Computed values

N in place of one Ta atom 1.3 Å below the Al-terminated Al3Ta(110) surface, N relaxes off the site by r2SCAN+rVV10 on rescaled rev-vdW-DF2 geometries (remark: the same calculation in rev-vdW-DF2 missed its lab check on pure metals) => substitutional incorporation energy (N source: gaseous NH3 minus 3/2 H2, Ta sink: crystalline Ta) 2.59 eV, segregation energy E_seg with respect to the same type of site at a depth of 4.0 Å (negative if this site is favoured) 0.15 eV
Cu in place of one Si atom in the top plane of the Ru/Si-terminated CsCl-type RuSi(110) surface by RPBE on rescaled rev-vdW-DF2 geometries (remark: the same calculation in rev-vdW-DF2 missed its lab check on pure metals) => substitutional energy of Cu at the Si site (μ_Cu and μ_Si from the pure solids) 1.28 eV, segregation energy E_seg with respect to the same type of site at a depth of 4.2 Å (negative if this site is favoured) -0.11 eV
Al_Nb defect 0.7 Å beneath the Si-terminated (10-12) surface of NbSi2 by RPBE on rescaled rev-vdW-DF2 geometries (remark: the same calculation in rev-vdW-DF2 missed its lab check on pure metals) => substitutional energy of Al at the Nb site (μ_Al and μ_Nb from the pure solids) 1.46 eV, segregation energy E_seg with respect to the same type of site at a depth of 4.1 Å (negative if this site is favoured) -1.55 eV
Ge substituting for one Al atom at a depth of 2.1 Å in Al/Co-terminated CoAl(110) by BEEF-vdW on rescaled rev-vdW-DF2 geometries (remark: the same calculation in rev-vdW-DF2 missed its lab check on pure metals) => substitutional energy of Ge at the Al site (μ_Ge and μ_Al from the pure solids) 0.70 eV, segregation energy E_seg with respect to the same type of site at a depth of 4.1 Å (negative if this site is favoured) -0.22 eV
P_Co defect 0.7 Å beneath the Si-terminated (111) surface of CoSi2 by BEEF-vdW on rescaled rev-vdW-DF2 geometries (remark: the same calculation in rev-vdW-DF2 missed its lab check on pure metals; the thin clean slab is slightly more stable with its upper planes slid) => P-for-Co substitutional energy with μ(P) = E(PH3, gas) − (3/2)E(H2, gas) and μ(Co) = E(FM bulk Co) per atom 0.67 eV, segregation energy E_seg with respect to the same type of site at a depth of 3.8 Å (negative if this site is favoured) -0.74 eV
B in place of one Cu atom 1.0 Å below the Al-terminated θ-CuAl2(001) surface by rev-vdW-DF2 (remark: this method missed its lab check on pure metals) => substitutional incorporation energy (B source: gaseous BH3 minus 3/2 H2, Cu sink: crystalline Cu) 0.07 eV, segregation energy E_seg with respect to the same type of site at a depth of 3.5 Å (negative if this site is favoured) -0.39 eV
In in place of one Cu atom in the top plane of the Cu(111) surface by r2SCAN+rVV10 on rescaled rev-vdW-DF2 geometries (remark: the same calculation in rev-vdW-DF2 missed its lab check on pure metals) => substitutional incorporation energy (In source: gaseous InH3 minus 3/2 H2, Cu sink: crystalline Cu) -2.89 eV, segregation energy E_seg with respect to the same type of site at a depth of 4.1 Å (negative if this site is favoured) -1.29 eV
substitutional Zn impurity at a lattice site 3.0 Å beneath the (100) surface of Mo by r2SCAN+rVV10 on rescaled rev-vdW-DF2 geometries (remark: the same calculation in rev-vdW-DF2 missed its lab check on pure metals) => substitutional energy of Zn at the Mo site (μ_Zn and μ_Mo from the pure solids) 0.46 eV, segregation energy E_seg with respect to the same type of site at a depth of 4.6 Å (negative if this site is favoured) -0.42 eV
Cu in place of one Ru atom in the top plane of the Ru(0001) surface by rev-vdW-DF2 (remark: this method missed its lab check on pure metals) => substitutional energy of Cu at the Ru site (μ_Cu and μ_Ru from the pure solids) 0.01 eV, segregation energy E_seg with respect to the same type of site at a depth of 4.2 Å (negative if this site is favoured) -0.82 eV
W_Al defect in the topmost plane of the Al-terminated (110) surface of Al3Ti by RPBE on rescaled rev-vdW-DF2 geometries (remark: the same calculation in rev-vdW-DF2 missed its lab check on pure metals) => substitutional energy of W at the Al site (μ_W and μ_Al from the pure solids) 2.38 eV, segregation energy E_seg with respect to the same type of site at a depth of 5.4 Å (negative if this site is favoured) 0.93 eV
single As_Ir defect on a site 0.7 Å under the stepped (211) surface of Ir, off-site relaxation of As by BEEF-vdW on rescaled rev-vdW-DF2 geometries (remark: the same calculation in rev-vdW-DF2 missed its lab check on pure metals; metastable, as the impurity lies lower away from the site) => substitutional incorporation energy (As source: gaseous AsH3 minus 3/2 H2, Ir sink: crystalline Ir) -1.07 eV, segregation energy E_seg with respect to the same type of site at a depth of 4.6 Å (negative if this site is favoured) -1.86 eV
Zn-substituted Pd(100) (one host atom replaced in the top layer) by BEEF-vdW on rescaled rev-vdW-DF2 geometries (remark: the same calculation in rev-vdW-DF2 missed its lab check on pure metals) => substitutional energy of Zn at the Pd site (μ_Zn and μ_Pd from the pure solids) -1.37 eV, segregation energy E_seg with respect to the same type of site at a depth of 3.9 Å (negative if this site is favoured) 0.13 eV